DFT results

- In3AsSb2 [P-3m1], Ge substituting for As, 1 in 4: PBEsol (remark: doubtful) density of states within about 0.4 eV of the Fermi level 0.499 states/eV per atom
- Pt8Ge3Si5 [Pm], neutral germanium monovacancy (next to 1 Ge, 6 Pt and 1 Si), periodic cell with 32 atoms: PBEsol density of states within about 0.4 eV of the Fermi level 0.255 states/eV per atom
- W3NbSe8 [P-6m2], neutral tungsten monovacancy (site 2 of 2), periodic cell with 36 atoms: rVV10 density of states within about 0.4 eV of the Fermi level 0.505 states/eV per atom
- WHfO4 [Cmmm]: vdW-DF-C09 (remark: doubtful) density of states within about 0.4 eV of the Fermi level 0.626 states/eV per atom
- Pt4GeSi3 [Pm], substitutional indium impurity at the silicon site (site 3 of 3), dopant: In, 8.33%: PBE density of states within about 0.4 eV of the Fermi level 0.256 states/eV per atom
- Ni23B6 [Fm-3m], neutral Ni vacancy (next to 4 Ni), 29-atom cell: r2SCAN (remark: doubtful) density of states within about 0.4 eV of the Fermi level 0.912 states/eV per atom, spin polarisation near the Fermi level -39.82 %, net spin moment of the cell 4.998 μB
- Ta2NbN3 [P-6]: WC (remark: doubtful) density of states within about 0.4 eV of the Fermi level 0.126 states/eV per atom
- Fe4B3 [C2/c]: PBE density of states within about 0.4 eV of the Fermi level 0.660 states/eV per atom, spin polarisation near the Fermi level -31.45 %, largest spin moment on one atom 1.852 μB
- Zr2Hf5N7 [R-3m], substitutional carbon impurity at the nitrogen site (site 4 of 4), dopant: C, 14.3%: PBEsol density of states within about 0.4 eV of the Fermi level 0.283 states/eV per atom
- Ni4MgS8 [R-3m], neutral nickel monovacancy (site 2 of 2), periodic cell with 26 atoms: LDA density of states within about 0.4 eV of the Fermi level 0.537 states/eV per atom
- PdTi2ZrSi4 [Pm]: PBE density of states within about 0.4 eV of the Fermi level 0.623 states/eV per atom
- ThCr2Si2-type Ir2YSi2, neutral yttrium monovacancy, periodic cell with 25 atoms: LDA density of states within about 0.4 eV of the Fermi level 0.339 states/eV per atom